DFT results

WO<sub>2</sub>I(ads) on W(110) was studied in rev-vdW-DF2 (remark: some starts fell apart, so it may be short-lived), where its d<sub>min</sub>(W_ads-W_surf) equals 2.49 Å, its shortest I–W bond length between adsorbate and surface equals 2.93 Å, its shortest O–W bond length between adsorbate and surface equals 2.04 Å, its W-I bond length of the adsorbed species equals 2.85 Å and its length of the longest W-O bond within the adsorbed species equals 1.94 Å.